| Formula | Symmetry | Case | Functional | Result |
|---|---|---|---|---|
| Ag₂HgS₃SeSn | No. 8 | - | HSE | m_e* 0.12 m₀ |
| cobalt nickel silicide (CoNi₂Si₆) | No. 164 | - | GGA-PBEsol | ρ_ab (phonon-limited, 300 K) 7.133 micro-ohm cm; c-axis electron-phonon resistivity at 300 K 8.609 micro-ohm cm; e-ph coupling constant 0.175; mean free path l_e of conduction electrons at 300 K 27.48 nm |
| calcium cadmium zinc sulfide (CaCdZn₂S₄) | No. 38 | -1.5% uniaxial strain along [100] | TASK | theoretical E_g^dir 3.230 eV |
| intermetallic LuAg₂ | No. 139 | - | PET-OMAD-S (machine-learned potential) | V/N 19.7 A^3/atom |
| intermetallic Sc₄Ru₃In | No. 123 | - | GGA-PBEsol | bulk modulus K 133 GPa |
| intermetallic Mg₄IrNiIn₂ | No. 187 | - | MACE-MPA-0 (machine-learned potential) | formation energy -0.24 eV per atom |
| ordered Sc₂Te₂.₅S₀.₅ | No. 2 | - | GGA-PBEsol | V/N 26.8 A^3/atom |
| sodium gallium tin oxide (NaGaSnO₄) | No. 82 | - | DD-r2SCANH | theoretical E_g^dir 5.821 eV |